CoAl6 in I4/mmm / LDA (remark: doubtful: it includes the strain energy of another functional's geometry) / formation energy: -0.18 eV per atom
Hf2ZrTi2N5 in R3m / LDA / formation energy: -2.10 eV per atom
Zr3AlC2 MAX phase / PBEsol / formation energy: -0.82 eV per atom
Sr2PbZrO6 in Fm-3m / SCAN / formation energy: -2.75 eV per atom